Simulation summary

Si–Ge bond cleavage in Si(GeH3)(OH)2-GeH3 (a cluster model of SiGe) by F⁻ in aqueous solution, associative attack at 1 molar etchant, with 4 more water molecules included explicitly | ωB97M-V/C-PCM//B3LYP-D4 (remark: this method missed its lab check) | ΔG_PC relative to isolated reactants (T = 25 °C) -79.1 kJ/mol
tetragonal TiPbO3 (P4mm), substitutional rhenium impurity at the titanium site | DFT-HSE06 | nearest-neighbor Re-O distance (charge state 0) 1.92 Å | off-center displacement of Re (charge state 0) 0.30 Å
bare Al(111), Cl atom (in BCl2; bonded to B) of the adsorbed product of the step BCl3 → BCl2* + Cl*, coverage 0.91 per nm² | r²SCAN on r²SCAN+rVV10 geometries (remark: the product may have lower forms) | ground-state Bader charge of Cl -0.72 e | final-state Bader charge of Cl, including the core-hole charge -0.08 e | core-hole-induced increase in the adsorbate's Bader electron count (overestimates CT) 0.72
4H-SiC, complex of a substitutional sulfur impurity at the carbon site and a substitutional sulfur impurity at the carbon site, 4H polytype, charge +1, spin 1/2, on the hexagonal site of C and the quasi-cubic site of C, about Cs symmetry, nucleus: C with 4 Si at 1.84 to 1.89 Å, 1.86 Å from the atom with the most spin, mean of 2 alike | DFT-HSE06 | smallest-magnitude principal value of the ¹³C hyperfine tensor 24.6 MHz | ¹³C hyperfine principal value A_2 (intermediate in magnitude) 25.0 MHz | ¹³C hyperfine tensor eigenvalue with the largest absolute value 29.1 MHz | core-polarization correction to the ¹³C Fermi-contact hyperfine coupling 0.04 MHz
HCHO adsorbed on Ir(111) with a precoverage of 7.8 CO nm⁻², slab cell with a surface area of 1.03 nm² | RPBE//rev-vdW-DF2 (remark: the same calculation in rev-vdW-DF2 missed its lab check on clean surfaces; the layer rearranges into a higher form than its reference, and a lower one may exist) | chemisorption or physisorption energy (negative if bound) 0.43 eV
monoclinic Ga2O3, substitutional potassium impurity at the gallium site, charge +1, spin 3/2, on the Ga site with 4 O at a mean 1.84 Å, about C1 symmetry, nucleus: O with 2 Ga at 1.86 to 1.88 Å and 1 K at 2.31 Å, 3.84 Å from the atom with the most spin | DD-PBE0 on HSE06 geometries (remark: a lower, rearranged state exists; the sign means little, as η is near 1) | eQV_zz/h at the ¹⁷O nucleus 11.1 MHz
Ru(0001) with a (2×2) O adlayer at quarter-monolayer coverage in hcp hollows, band of the C-C stretch of CH3 bonded to C (mixed with the skeletal bend at C bonded to three C and Pt; skeletal bend at Pt bonded to seven C and two Ru; one mode per cell) at the reacting site after the step Pt(MeCp)Me3 → Pt(MeCp)Me2* + Me*, 1.0 nm² per periodic cell | rev-vdW-DF2 (remark: not checked against measurements; the product may have lower forms) | IR band intensity per simulation cell (electric field along the surface normal) 0.2 km/mol
aqueous-phase [CeBr(H2O)8]3+, tricapped trigonal prismatic, singlet | ωB97M-V/SMD//B3LYP-D4 with no outer waters | IAO partial charge of Ce 1.37 e | Br ligand charge (IAO) -0.34 e | mean net charge per inner-sphere water molecule in the intrinsic atomic orbital basis 0.25 e | IAO charge on the most positive H 0.444 e
gaseous AlF2I, name: difluoroiodoaluminium | binary-encounter-Bethe (BEB) theory on Hartree-Fock orbitals with an ωB97M-V threshold (remark: this method missed its lab check) | peak electron-impact total ionization cross section (TICS) 8.58 Å²
gaseous SbH2(OSiMe3), name: dihydrido(trimethylsiloxo)antimony | ωB97M-V without VV10//ωB97X-D3(BJ) (remark: not checked against measurements) | average static electronic dipole polarizability 15.8 Å^3
zirconium boride (ZrB2) (P6/mmm), vacancy-mediated migration of niobium, Zr-site species + V_Zr pair, chemical-potential range cut off by elemental precipitation or spontaneous vacancies, stability against other compounds not imposed | DFT-r2SCAN (remark: this method missed its lab check; may not be converged with the cell's size; diffusion in real samples may be far faster) | activation energy for diffusion including vacancy formation in the zirconium-rich limit 11.56 eV | activation energy for diffusion including vacancy formation in the boron-rich limit 8.36 eV
SiO2/Si(001) interface, O atom (bonded to 2 Si at 1.62 to 1.63 Å with an angle of 129°; 4.1 Å from the defect's centre; 2.1 Å into the amorphous SiO2 from the interface) at an O dangling bond (backed by one Si) with added CH3 (charge 0; 4.8 Å into the amorphous SiO2 from the interface) in a stack | HSE06 ΔSCF (remark: atoms' shifts narrowly missed their lab check; one small model of the interface) | O 1s CLS vs. mean BE inside defect-free a-SiO2 -0.60 eV
a single Ir adatom on graphene under 3% of biaxial tension | r²SCAN+rVV10 (remark: this method missed its lab check on metal adatoms) | adatom binding energy relative to the free atom (negative = bound) -1.442 eV
hydroxylated monoclinic ZrO2(-111), with 4.5 bridging OH per nm², surface Zr atom (bonded to 6 O, and to Cl of the adsorbate; 1.7 Å below the adsorbate-free surface's top heavy atom; one of 2 alike) beside intact adsorbed SiCl4, coverage 0.75 per nm² | r²SCAN on r²SCAN+rVV10 geometries (remark: partly dissociated, with a bond stretched by over 18%; a bond of the surface opens) | ground-state Bader charge of Zr 2.62 e | final-state Bader charge of Zr, including the core-hole charge 2.66 e | full span of initial-state Zr 3d5/2 XPS shifts within the set of like atoms (highest − lowest) 0.06 eV
amorphous Ga-Zn-O with Ga:Zn = 1:2, O atom (bonded to 1 Ga and 3 Zn; 3.89 Å from the defect) at an O vacancy (charge 0; the missing O was bonded to 1 Ga and 3 Zn; nearest metals Ga at 1.4 Å, Zn at 2.0 Å, Zn at 2.4 Å, Zn at 2.5 Å and Ga at 3.4 Å) | DFT-r2SCAN (remark: such values missed their lab check; a learned potential made the glass; includes a lasting rearrangement of the glass) | C_Q(¹⁷O) -2.16 MHz | η_Q 0.22
hydroxylated rutile SnO2(110), with 4.7 terminal OH and 4.7 bridging OH per nm², ordered monolayer of the silanetriol C10H7F17O3Si (O-H* + R-Si(OH)3 → O-Si(OH)2R* + H2O, R = 1H,1H,2H,2H-perfluorodecyl), Γ = 3.11 molecules nm⁻², 2/cell | optB88-vdW on rev-vdW-DF2 geometries (remark: not checked against measurements; sensitive to the slab's thickness; the silanes aren't cross-linked) | reaction energy per molecule relative to the uncoated surface and gas-phase molecules (negative = favorable) -1.74 eV
isolated Bi adatom on the bare InP(110) surface | transition-state theory on r²SCAN+rVV10 (remark: this method missed its lab check on barriers; a lower route may have been missed) | k_hop per path along the easiest direction (T = 25 °C) 450000 s⁻¹ | k_hop per path along the easiest direction (T = 100 °C) 9.3e+06 s⁻¹ | k_hop per path along the easiest direction (T = 250 °C) 2.9e+08 s⁻¹ | k_hop per path along the easiest direction (T = 400 °C) 1.9e+09 s⁻¹
polar orthorhombic HfO2 (Pca2₁) with N on 3.12% of anion sites, charge-compensated by vacancies on 1.56% of O sites, (111) film, in-plane strain +2% (biaxial), Hf32O61N2 cell, uniform P → −P with polar and spacer layers swapped | r²SCAN+rVV10 | anion switching displacement relative to the cations (mean) 0.504 Å | effective charge per anion over the polarisation reversal path -1.96 e
wurtzite Al0.75Sc0.25N co-doped with Mg (8.33% of cation sites) and Zr (8.33% of cation sites), zero stress, one Al28Sc12Zr4Mg4N48 SQS supercell, coherent switching path through the planar layered-hexagonal structure | DFT (LDA) (remark: the same calculation in r2SCAN+rVV10 missed its lab check; real films switch at far lower fields) | forward-switching intrinsic E_c, from the steepest gradient of the energy–polarization path 5.1 MV/cm | homogeneous-switching coercive field from the path's steepest slope, backward 3.9 MV/cm
cyclo[CH2CH2CH2CH2CH](ads) → cyclo[CH2CH2CH2CHCH](ads) + H(ads) on Mo/Si-terminated MoSi2(110) (tetragonal phase) | optB88-vdW//rev-vdW-DF2 (remark: not checked against measurements) | ΔE of reaction with adsorbates at infinite separation 0.08 eV
amorphous CaMgSi2O6 network, reaction Ca-O + HF → Ca-F + H-O of one molecule with one Ca-O bond, at a representative 2.26 Å Ca–O bond, with the attacked Ca coordinated by 6 O, and the leaving O by 1 Si and 3 Ca at 90°, 117° and 127° to that bond | PBE0-D3(BJ) on r²SCAN+rVV10 geometries (remark: a learned potential made the glass; the molecule falls apart with no barrier; the attacked bond doesn't fully break) | calculated zone-centre energy gap of the cell at the product geometry 6.52 eV
hexagonal GeO2, complex of a substitutional aluminum impurity at the germanium site and a substitutional silicon impurity at the germanium site, charge +1, spin 1, about C1 symmetry, nucleus: O with 1 Al at 1.84 Å and 1 Ge at 1.86 Å, with the most spin | PBEsol on HSE06 geometries | isotropic hyperfine parameter a for ¹⁷O -9.95 MHz | anisotropic ¹⁷O hyperfine coupling constant b (A∥ = a + 2b) -42.1 MHz | eQV_zz/h at the ¹⁷O nucleus -7.08 MHz | Voronoi atomic spin population ρ 0.579 electrons
the aqueous cleavage of the Si-N bond of Si(NH2)F2-N(SiH3)2 (a cluster model of silicon nitride) by water (helped by NH3), 3 further explicit waters, etchant at 1 mol/L, associative path | ωB97M-V/C-PCM//B3LYP-D4 (remark: this method missed its lab check; ωB97M-V's Si-N barriers are far below those from measured etch rates) | largest free energy barrier at 25 °C measured from the reactants or any preceding minimum 40.8 kJ/mol | log10 of the Eyring rate constant per bond (s⁻¹) at 25 °C and 1 M etchant 5.6
cadmium telluride (CdTe), substitutional germanium impurity at the cadmium site, charge 0, atom: Cd with 4 Te at 2.84 Å, 4.7 Å from the defect | HSE06 ΔSCF on r²SCAN geometries (remark: such values missed their lab check, which had only other elements) | Cd 3d core-level binding energy shift from the defect-free crystal 0.00 eV